Simulation summary

[HSE06] HfSiO4 (hafnium silicate) (I41/amd, No. 141), Si on the Hf site, charge -1, spin 1/2, about C1 symmetry, nucleus: O with 1 Si at 1.61 Å and 1 Hf at 2.02 Å, 2.52 Å from the atom with the most spin: integrated p spin density inside the atomic PAW sphere = 0.020 electrons
[r2SCAN] cuprite cuprous oxide, N substitutional on O (remark: this charge state isn't settled): QTAIM charge of the N atom with the defect in the +1 charge state = -1.20 e
[HSE06 on r2SCAN+rVV10 geometries] ZrO2 in the tetragonal P42/nmc structure with Sr replacing 3.12% of the cations, charge-balanced by vacancies on 1.56% of the O sites, 0 GPa, Zr31SrO63 quasirandom supercell, single configuration (remark: not checked against measurements): highest occupied level relative to that of the polar Pca2_1 phase, aligned at the anions = -0.05 eV, conduction-band offset relative to the polar Pca21 phase (anion-aligned) = 0.39 eV
[r2SCAN molecular dynamics] clean (111)-oriented aluminum surface, recoil ejection of Al from the surface, kick 50° from the outward normal at a random open azimuth to the Al atom, which has 9 Al-Al bonds to the surface and is outermost, 0.83 nm² cell at 0 K, one trajectory after a recoil of 6.658 eV: ΔPE at 81.51 fs = 3.90 eV, ΔPE at 98.33 fs = 4.18 eV, ΔPE at 119.93 fs = 4.43 eV, ΔPE at 143.37 fs = 4.64 eV